| crystal | space group | system | functional | remark | substitution energy E_sub [eV] |
|---|---|---|---|---|---|
| tetragonal Hf₂Zn₂Ga | P4/mbm, tetragonal | Sn-on-Ga substitution, 1 out of 6 | AM05 | doubtful: it includes the strain energy of another functional's geometry | 0.36 |
| rhombohedral TiSn₃S₇Se | R3m, rhombohedral | As-on-S substitution (site 3 of 3), 1 out of 14 | HSE06 | doubtful: it includes the strain energy of another functional's geometry | 1.84 |
| rhombohedral Y₄PdAg₂Ga | R-3m, rhombohedral | Cd-on-Ga substitution, 1 out of 4 | PBEsol | - | 0.58 |
| trigonal Sn₅Ge₇Si₄ | P3m1, trigonal | Pb-on-Sn substitution (next to 3 Si and 1 Sn), 1 out of 15 | MS-B86bl | doubtful: it includes the strain energy of another functional's geometry | 0.64 |
| tetragonal Ga₂Al₃N₄P | I-4m2, tetragonal | Si-on-N substitution (next to 4 Al), 1 out of 20 | r2SCAN | - | 6.90 |
| tetragonal BaPd₂Sb₂ | P4/nmm, tetragonal | Bi-on-Sb substitution (4-fold site), 1 out of 12 | optB88-vdW | doubtful: it includes the strain energy of another functional's geometry | 0.27 |
| InGaS3 | P61 | Hf substituting for In, 1 in 6 | MACE-MPA-0 (machine-learned potential) | - | -2.28 |
| rhombohedral Au₃AgSn₃ | R-3, rhombohedral | Zn-on-Ag substitution, 1 out of 4 | PBEsol | - | 0.01 |
| trigonal Cd₂ZnSeTe₂ | P3m1, trigonal | I-on-Te substitution (site 3 of 4), 1 out of 16 | TM | doubtful: it includes the strain energy of another functional's geometry | 0.64 |
| permingeatite (Cu₃SbSe₄) | - | Pd-on-Sb substitution, 1 out of 4 | TM | doubtful: it includes the strain energy of another functional's geometry | 0.56 |
| orthorhombic Ba₂Mg₄GaSn₃ | C222, orthorhombic | Zn-on-Mg substitution (site 2 of 3), 1 out of 12 | PBEsol | - | 0.43 |
| tetragonal Co₂ZrSi₂ | I4/mmm, tetragonal | In-on-Si substitution, 1 out of 10 | PBEsol | - | 3.15 |
| tetragonal Hf₂Nb₂In | I4/mmm, tetragonal | Al-on-In substitution, 1 out of 5 | PBEsol | - | -0.09 |
| monoclinic TiBi₄ | C2/c, monoclinic | Hf-on-Ti substitution, 1 out of 6 | BLYP | doubtful: it includes the strain energy of another functional's geometry | 0.14 |
| double perovskite Sr2AlTaO6 | Fm-3m | Sb substituting for Al, 1 in 4 | PBEsol | doubtful: it includes the strain energy of another functional's geometry | 8.03 |
| cubic Sr₆In₂NF | Fm-3m, cubic | Ga-on-In substitution, 1 out of 8 | PBEsol | - | 0.41 |